PET-OMat-S (machine-learned potential) gives Rh2Ni4In7Sn (space group Pm, No. 6) an average volume per atom of 20 Å³/atom. DFT (r2SCAN) predicts that TiCo4Al3 (space group P4/mmm, No. 123) (-1.2% biaxial strain in the (110) plane) has a D(E) averaged from about 0.2 eV below to about 0.2 eV above EF of 0.607 states/eV per atom, a ΔE vs. the undeformed cell of 4.600 meV per atom and an average in-plane stress (tensile positive) of -4.890 GPa. r2SCAN+rVV10 gives CuGa2Te4 (space group C2, No. 5) a D(E) averaged from about 0.4 eV below to about 0.4 eV above EF of 0.500 states/eV per atom and an energy relative to the I-42m ordering of -0.861 meV per atom. DFT (PBEsol) predicts that LaMg5Ga2 (space group Immm, No. 71) has a theoretical density of 3.670 g/cm3, a mean nearest-neighbour distance of 2.771 Å, a unit-cell edge length a of 4.329 Å, a lattice parameter b of 8.168 Å, a c of 10.23 Å and a ⟨d⟩ from the La site to its 4 NNs of 3.192 Å.